DFT results

PZT 50/50 in Pmm2, #25 (external pressure of 5 GPa) was studied in GGA-PBEsol, where its volume per atom equals 13.1 Å³ per atom.
Ru2Ge3 in P-4c2 (+1.5% biaxial strain in the (001) plane) was studied in LDA (remark: doubtful: the gap is so narrow that the bands may be inverted), where its electron band mass equals 2.08 m_0.
Within GGA-PBEsol, SnSi in Pmma, #51 (-3% (010) biaxial strain) is found to have a theoretical E_gap of 0.00 eV.
ScInN₂ in R3̄m, #166 (uniaxially strained by +1.2% along [11̄00]) was studied in GGA-PBE, where its εs equals 51.9.
Sn₇Ge₃Si₆ in Pm, #6 was studied in PET-MAD-S 1.6 (machine-learned potential), where its softest optical mode frequency at q = 0 (negative if unstable) equals 25.61 cm-1.
Ga4N3P in P3m1 was studied in r²SCAN, where its formation energy per atom equals -0.40 eV per atom.
ScGaGeSiO7 in P1 (-3% biaxial strain in the (001) plane, other dimensions held) was studied in GGA-PBEsol, where its softest optical mode frequency at q = 0 (negative if unstable) equals 131.5 cm-1, its ε∞ (isotropic average) equals 3.740 and its direction-averaged n(0) equals 1.934.
RhCu in Pmma, #51 (uniaxially strained by +1.2% along [010]) was studied in GGA-PBE, where its net magnetization equals 0.39 μB per atom.
Within GGA-PBEsol, CdZnSSe in R3m, #160 (-0.5% (0001) biaxial strain) is found to have a lattice constant a of 3.996 Å, a lattice constant c of 20.20 Å, a ρ_calc of 5.152 g/cc, an average nearest-neighbor distance ⟨dNN⟩ of 2.433 Å, a minimum distance from Zn to its nearest neighbors of 2.400 Å and a longest Zn–X distance (X = first-shell neighbor) of 2.429 Å.
CuAsTe₂ in P4̄m2, #115 was studied in PET-OMat-S (machine-learned potential), where its elastic stiffness c44 equals 2.04 GPa and its Poisson's ratio νH in the Hill approximation equals 0.417.
Within LDA, YIn₂GaN₄ in Cm, #8 is found to have an electron band mass of 0.10 m_0.
An isolated sheet of antimony triiodide (biaxially strained in plane by -0.8%) was studied in LDA, where its softest optical mode frequency at q = 0 (negative if unstable) equals 29.92 cm-1.
Within HSE06, In₄Se₃S in P6̄m2, #187 is found to have a theoretical E_gap of 1.29 eV.
K₂Hg₂PSb in P6̄m2, #187 was studied in MACE-MPA-0+D3(BJ) (machine-learned potential), where its softest optical mode frequency at q = 0 (negative if unstable) equals -37.16 cm-1.
Within PET-OMAD-S (machine-learned potential), ZrSi₂O₆ in C222, #21 (biaxially strained by -4.5% in the (100) plane, cell otherwise fixed) is found to have an E_strain of 42.39 meV per atom and an average in-plane stress (σxx + σyy)/2 (tensile > 0) of -8.545 GPa.
strontium stannate in Imma, #74 was studied in GGA-PBE, where its relative total energy (Pnma phase taken as zero) equals 6.07 meV per atom.